Computed values

r²SCAN-D4//ωB97X-D3(BJ) gives the bimolecular gas-phase exchange Ga(CH3)3 + AlI3 → Ga(CH3)2I + Al(CH3)I2 (remark: not checked against measurements) an enthalpy of reaction at 298 K of -30.3 kJ/mol.
rev-vdW-DF2//PBE0-D3(BJ) predicts that the gas-phase reaction AlCpCl2 → AlCpCl + Cl (remark: not checked against measurements) has a reaction enthalpy at 298 K of 450.9 kJ/mol.
ωB97M(2)//PBE0-D3(BJ) gives the gas-phase reaction PH2(tBu) → PH3 + Me2C=CH2 (remark: not checked against measurements) a reaction enthalpy at 298 K of 86.9 kJ/mol.
PW6B95-D3(BJ)//ωB97X-D3(BJ) predicts that the gas-phase conversion of RhCl(PF3)2 to Rh(NH2NH)(PF3)2 via protonolysis by N2H4 with release of HCl (remark: the same calculation in ωB97M-V missed its lab check on transition metals' reaction enthalpies) has an enthalpy of reaction at 298 K of -7.0 kJ/mol.
ωB97M-V//ωB97X-D3(BJ) predicts that the gas-phase ligand exchange Ni(CH2CHCH2)2 + SiH2Cl2 → Ni(CH2CHCH2)Cl + SiH2ClCH2CHCH2 (remark: not checked against measurements) has an enthalpy of reaction at 298 K of 60.7 kJ/mol, a Gibbs free energy of reaction at 100 °C and 1 bar of 43.6 kJ/mol, a Gibbs free energy of reaction at 200 °C and 1 bar of 40.0 kJ/mol, a Gibbs free energy of reaction at 300 °C and 1 bar of 36.6 kJ/mol and a Gibbs free energy of reaction at 400 °C and 1 bar of 33.4 kJ/mol.
r²SCAN-D4//PBE0-D3(BJ) gives the gas-phase reaction ZrBr4 + NH3 → ZrBr3(NH2) + HBr (remark: not checked against measurements) a reaction enthalpy at 298 K of 81.0 kJ/mol.
r²SCAN+rVV10//PBE0-D3(BJ) predicts that the gas-phase reaction Al(acac)Cl2 → Al(CH3C(O)CHC(CH2)O)Cl2 + H (acac: acetylacetonate) (remark: not checked against measurements) has a reaction enthalpy at 298 K of 369.7 kJ/mol.
optB88-vdW//PBE0-D3(BJ) gives the gas-phase reaction cyclo[CH2CH2CH2CH2CH2CH2CHCH] → cyclo[CH2CH2CH2CHCH2CH2CHCH] + H (remark: not checked against measurements) a reaction enthalpy at 298 K of 374.5 kJ/mol.
ωB97M-V//PBE0-D3(BJ) predicts that the gas-phase reaction ZnH(NiPr2) → ZnH2 + iPrN=CMe2 (remark: not checked against measurements) has a reaction enthalpy at 298 K of 92.0 kJ/mol, a ΔGr at 298 K and 1 bar of 45 kJ/mol, a ΔGr at 500 K and 1 bar of 13 kJ/mol and a ΔGr at 700 K and 1 bar of -19 kJ/mol.
ωB97M-V//ωB97X-D3(BJ) predicts that the gas-phase reaction Si(CH3)3(N(CH3)2) + Si(O)(OSiH3)2 → Si(CH3)3(OSi(OSiH3)2(N(CH3)2)) (second reactant: a molecular model of a silanone, which is an Si=O; surface modeled: silica) (remark: not checked against measurements) has an enthalpy of reaction at 298 K of -334.4 kJ/mol, a Gibbs free energy of reaction at 100 °C and 1 bar of -263.7 kJ/mol, a Gibbs free energy of reaction at 200 °C and 1 bar of -244.0 kJ/mol, a Gibbs free energy of reaction at 300 °C and 1 bar of -224.4 kJ/mol and a Gibbs free energy of reaction at 400 °C and 1 bar of -204.9 kJ/mol.
r²SCAN-D4//ωB97X-D3(BJ) predicts that the gas-phase silylation Ir(acac)(CO)2 + Si2H6 → Ir(SiH3)(CO)2 + SiH3OC(CH3)(CHC(CH3)(O)) (acac: acetylacetonate) (remark: not checked against measurements) has an enthalpy of reaction at 298 K of 102.2 kJ/mol.
r²SCAN+rVV10//PBE0-D3(BJ) gives the gas-phase reaction Ru(hfac)2(CO)2 → Ru(hfac)(CO)2 + hfac (hfac: hexafluoroacetylacetonate) (remark: not checked against measurements) a reaction enthalpy at 298 K of 348.4 kJ/mol.